Task: estimate the r2SCAN result for the (100) face of PtRuScSn [I-4m2, no. 119] (6.4 Å slab).
Answer: density of states within about 0.2 eV of the Fermi level 0.698 states/eV per atom

Task: estimate the HSE06 result for the (101) face of GeHf2 [I4/mcm, no. 140] (4.1 Å slab).
Answer: density of states within about 0.2 eV of the Fermi level 0.505 states/eV per atom

Task: estimate the mBEEF result for the (001) face of GeIrTi [Pnma, no. 62] (14.7 Å slab).
Answer: density of states within about 0.2 eV of the Fermi level 0.681 states/eV per atom

Q: What does mBEEF give for the (001) surface of La2GaTe [Cmcm] (4.4 Å film)?
A: The density of states within about 0.2 eV of the Fermi level is 0.605 states/eV per atom.

Q: What does PBEsol give for the (100) face of Cu2PS4 [I-42m, no. 121] (13.3 Å slab)?
A: The density of states within about 0.2 eV of the Fermi level is 0.852 states/eV per atom.

Q: What does HSE12s give for the (110) face of C2N3Nb2Ti3 [I4/mmm, no. 139] (8.6 Å slab)?
A: The density of states within about 0.2 eV of the Fermi level is 0.314 states/eV per atom.

Task: estimate the r2SCAN result for the (10-11) surface of D019 Fe3Ge [P63/mmc] (6.0 Å film).
Answer: density of states within about 0.2 eV of the Fermi level 0.645 states/eV per atom, spin polarisation near the Fermi level -33.06 % and largest spin moment on one atom 2.990 μB

Q: What does HSE06 give for the (11-20) face of Al2Cu3Hf2Ni [P3m1, no. 156] (10.4 Å slab)?
A: The density of states within about 0.2 eV of the Fermi level is 0.422 states/eV per atom.

Task: estimate the r2SCAN+D3(BJ)-ATM result for the (11-20) face of AsScTeY [R3m, no. 160] (6.0 Å slab).
Answer: density of states within about 0.2 eV of the Fermi level 0.571 states/eV per atom

Task: estimate the HSE06 result for the (10-10) surface of Mn2Rh3Sb [P-3m1] (3.8 Å film).
Answer: density of states within about 0.2 eV of the Fermi level 0.452 states/eV per atom, spin polarisation near the Fermi level -6.07 % and largest spin moment on one atom 4.369 μB

Q: What does r2SCAN give for AuC2SiTa4 [P-6m2, no. 187]?
A: The density of states within about 0.2 eV of the Fermi level is 0.381 states/eV per atom.

Task: estimate the optPBE-vdW result for C4HfZr4 [I4/m, no. 87].
Answer: density of states within about 0.2 eV of the Fermi level 0.268 states/eV per atom

Q: What does PBEsol give for Al2GaV5 [I4/mmm, no. 139]?
A: The density of states within about 0.2 eV of the Fermi level is 0.864 states/eV per atom.

Task: estimate the BEEF-vdW result for Co8Cu [I4/mmm, no. 139].
Answer: density of states within about 0.2 eV of the Fermi level 1.059 states/eV per atom, spin polarisation near the Fermi level -71.92 % and largest spin moment on one atom 1.658 μB

Q: What does PBEsol give for the (100) face of Au4Ti [I4/m, no. 87] (6.5 Å slab)?
A: The density of states within about 0.2 eV of the Fermi level is 0.780 states/eV per atom.

Q: What does HSE06 give for the (110) face of AgAl3Ni2 [P4/mmm, no. 123] (6.1 Å slab)?
A: The density of states within about 0.2 eV of the Fermi level is 0.245 states/eV per atom.

Q: What does LDA give for the (100) surface of NiAl2 [I4/mmm] (4.0 Å film)?
A: The density of states within about 0.2 eV of the Fermi level is 0.620 states/eV per atom.

Q: What does HSE06 give for Ir3Rh [I4/mmm]?
A: The density of states within about 0.2 eV of the Fermi level is 0.775 states/eV per atom.

Task: estimate the vdW-DF-cx result for the (001) face of Ag2Cu3 [I4/mmm, no. 139] (8.7 Å slab).
Answer: density of states within about 0.2 eV of the Fermi level 0.293 states/eV per atom

Q: What does PBEsol give for the (010) face of AuCs2O4Pd [Amm2, no. 38] (13.0 Å slab)?
A: The density of states within about 0.2 eV of the Fermi level is 0.726 states/eV per atom.

Q: What does HSEsol give for Hf2NiSi2 [C2/m]?
A: The density of states within about 0.2 eV of the Fermi level is 0.399 states/eV per atom.

Q: What does HSE06 give for the (100) surface of PtZn3 [I4/mmm] (3.7 Å film) (remark: doubtful)?
A: The density of states within about 0.2 eV of the Fermi level is 0.303 states/eV per atom.

Task: estimate the r2SCAN result for the (100) face of Nb5TaW2 [I4/mmm, no. 139] (6.9 Å slab).
Answer: density of states within about 0.2 eV of the Fermi level 1.105 states/eV per atom

Q: What does HSE12s give for the (100) face of Co2Ni3Pt2 [C2/m, no. 12] (8.0 Å slab)?
A: The density of states within about 0.2 eV of the Fermi level is 0.269 states/eV per atom, the spin polarisation near the Fermi level is -28.94 % and the largest spin moment on one atom is 2.579 μB.